Simulation summary

Within ωB97M(2)//PBE0-D3(BJ), the gas-phase reaction AsMe2(OEt) → AsMe2 + OEt (remark: not checked against measurements) is found to have a bond dissociation enthalpy, ΔH_298 of 307.6 kJ mol⁻¹. the gas-phase reaction RuBr4 → RuBr3 + Br was studied in r2SCAN-D4//PBE0-D3(BJ) (remark: not checked against measurements), where its bond dissociation enthalpy, ΔH_298 equals 214.1 kJ mol⁻¹. Within ωB97M(2)//PBE0-D3(BJ), the gas-phase reaction Mo(O)Et4 → Mo(O)Et3 + Et is found to have a bond dissociation enthalpy, ΔH_298 of 152.6 kJ mol⁻¹. the gas-phase reaction BCl2(NMe2) → BCl2 + NMe2 was studied in ωB97M-V//PBE0-D3(BJ) (remark: not checked against measurements), where its bond dissociation enthalpy, ΔH_298 equals 528.7 kJ mol⁻¹, its G(products) − G(reactants) at 298 K and 1 bar equals 470 kJ mol⁻¹, its G(products) − G(reactants) at 500 K and 1 bar equals 431 kJ mol⁻¹ and its G(products) − G(reactants) at 700 K and 1 bar equals 392 kJ mol⁻¹. the gas-phase reaction BF3(NMe3) → BF3 + NMe3 was studied in ωB97M(2)//PBE0-D3(BJ) (remark: this method missed its lab check), where its bond dissociation enthalpy, ΔH_298 equals 123.8 kJ mol⁻¹. Within CCSD(T)//PBE0-D3(BJ), the gas-phase reaction HfCp2Cl2 → HfCp2Cl + Cl (remark: not checked against measurements) is found to have a bond dissociation enthalpy, ΔH_298 of 448.6 kJ mol⁻¹. Within r2SCAN-D4//PBE0-D3(BJ), the gas-phase reaction BCl3(thf) → BCl3 + THF (thf: tetrahydrofuran) (remark: this method missed its lab check) is found to have a bond dissociation enthalpy, ΔH_298 of 68.2 kJ mol⁻¹. the gas-phase reaction RhCp(CO)(PMe3) → RhCp(CO) + PMe3 was studied in CCSD(T)//PBE0-D3(BJ) (remark: not checked against measurements; a ground state's spin is unsure), where its bond dissociation enthalpy, ΔH_298 equals 260.1 kJ mol⁻¹.